thallous oxide(0001) surface (space group #166) / r2SCAN+rVV10 / semilocal electron affinity 4.11 eV / semilocal ionisation energy 4.80 eV
Ti<sub>5</sub>(CN<sub>2</sub>)N<sub>5</sub> (space group #47), compare: mixture / BEEF-vdW / formation energy in BEEF-vdW -1.183 eV per atom / spread of the formation energy over BEEF-vdW's ensemble 0.187 eV per atom / spread of the energy above the mixture of its competing phases 46 meV per atom / share of the ensemble in which it lies below the mixture of its competing phases 2 %